According to DFT (r2SCAN), a (112) slab of Al2NiMn (I4/mmm) has a workfunction of 4.5 eV. According to r2SCAN+rVV10, a (211) slab of Heusler GaNbNi2 (Fm-3m) (spin-unpolarized) has a workfunction of 4.4 eV. According to DFT (r2SCAN), the (101) surface of Tb2Ir2In (C2/c) has a workfunction of 3.7 eV. According to DFT (r2SCAN), the (101) surface of Mg2Ag5Ga3 (C2/c) has a workfunction of 4.4 eV. At the DFT (r2SCAN) level, a (110) slab of OsTaZr (Imma) shows a workfunction of 3.9 eV. According to DFT (r2SCAN), a (10-1) slab of Sn5La4Si2 (P2/m) has a workfunction of 4.0 eV. At the DFT (r2SCAN) level, the (010) surface of GdMnB4 (Pbam) shows a workfunction of 4.2 eV. At the r2SCAN+rVV10 level, the (100) surface of CsGaP (C2/m) shows a workfunction of 1.8 eV. According to DFT (r2SCAN), a (212) slab of Rh2TiHf (P4/mmm) has a workfunction of 3.9 eV. According to DFT (r2SCAN), a (101) slab of GaPt4Ni4 (I4/mmm) has a workfunction of 4.7 eV. According to DFT (r2SCAN), the (0001) surface of Ti3V2Si3 (P63/mcm) has a workfunction of 3.7 eV. According to DFT (r2SCAN), a (001) slab of La2Sb (I4/mmm) has a workfunction of 2.3 eV. According to DFT (r2SCAN), a (01-15) slab of Sc2CaO (R-3m) has a workfunction of 3.1 eV. At the DFT (r2SCAN) level, the (110) surface of antiperovskite Mn3InN (Pm-3m) shows a workfunction of 3.9 eV. According to r2SCAN+rVV10, a (20-21) slab of Ir3LaGe2 (P6/mmm) has a workfunction of 4.2 eV. At the DFT (r2SCAN) level, a (211) slab of VCo2Ge (Fm-3m) shows a workfunction of 4.3 eV.